| Crystal | Case | Functional | Remark | log10 D<sub>eff</sub> [cm²/s] (T = 100 °C, E<sub>F</sub> = CBM, trapping at q = -1) |
|---|---|---|---|---|
| interstitial hydrogen in amorphous InGaZnO<sub>4</sub> quenched at 270 K/ps | 168-atom sample no. 6 | HSE06 (relaxed in HSE06) + transition-state theory with r²SCAN prefactors | a learned potential made the glass; the activation energy is too high, to judge by measurements | -19.5 |